| formula | space group | theory | formation enthalpy [eV/atom] | expt. |
|---|---|---|---|---|
| SrCo2NbN3 | P4/nmm | r²SCAN | -0.53 | - |
| CuMgO2 | P4/mmm | r2SCAN+U | -1.60 | - |
| AuTaSe | P-3 | r2SCAN+rVV10 | -0.32 | - |
| V3CrRu6Zn2 | P-3m1 | r²SCAN | -0.27 | - |
| Cr7N | P-1 | r²SCAN | -0.08 | - |
| Zr2NbMoN4 | Pmn21 | r²SCAN | -1.46 | - |
| antiperovskite Ni3InN | - | r²SCAN | -0.14 | - |
| BeCN2 | Pna2_1 | r2SCAN+rVV10 | -0.54 | - |
| Ti3RuGa2Ge3 | Pmmm | r²SCAN | -0.33 | - |
| CoGaAl2 | Cm | r²SCAN | -0.31 | - |
| CoSc2VN4 | Cmcm | r²SCAN | -1.11 | - |
| Li2HgGaGeSb | P3m1 | r2SCAN+D4 | -0.27 | - |
| Fe3O4 | P2_1/m | r2SCAN+U | -1.61 | Fe3O4 (cubic, Fd-3m): formation enthalpy = -1117 kJ/mol, or -1.654 eV/atom (293 K) |
| AuSbO | P-1 | r2SCAN+rVV10 | -0.74 | - |
| Ni2Ge3O6(CO3)2 | C2/m | r2SCAN+U | -1.52 | - |
| VAu2N | Pm | r²SCAN | -0.62 | - |